Calculated properties

## Ca₃Ge₂As₄ [P2₁/c], S_As, 4e site (0.0, 0.56, 0.75)
DFT-HSE06 results
charge-state transition level (1−/1+) referenced to the VBM: 1.04 eV
charge-state transition level (1−/1+) under the CBM: 0.18 eV